[r2SCAN] Ge2TeS (P2_1/m): hole effective mass mh* at 3° from the (100) normal = 0.11 m_e, hole effective mass along b = 0.18 m_e, hole eff. mass (3° from c) = 0.54 m_e
[r2SCAN] Cs3Mg2HgF9 (P-3m1): hole effective mass in the ab plane = 5.2 m_e, effective hole mass along the crystallographic c axis = 14 m_e
[r²SCAN+U] Li4HfVO6 (C2): hole effective mass along b = 16 m_e
[r2SCAN] Na4Pm3YS8 (R-3m): hole effective mass in the ab plane = 1.5 m_e, effective hole mass along the crystallographic c axis = 1.1 m_e
[r²SCAN+U] Li4MnSiO6 (C2): hole effective mass along b = 4.8 m_e, hole mass 9° off [101] = 4.9 m_e, hole mass 11° off [10−1] = 18 m_e
[r2SCAN] Pb3Cu3(PO4)4 (C2/c): hole effective mass along b = 2.2 m_e
[r²SCAN+rVV10] RbCdInP2 (C2/m): hole effective mass along b = 0.26 m_e, a-axis hole mass mh,a = 3.1 m_e, out-of-plane hole effective mass (⊥ ab) = 14 m_e
[r²SCAN+U] LiMoSb2O8 (Cmmm): hole effective mass along b = 3.3 m_e, a-axis hole mass mh,a = 5.2 m_e, effective hole mass along the crystallographic c axis = 11 m_e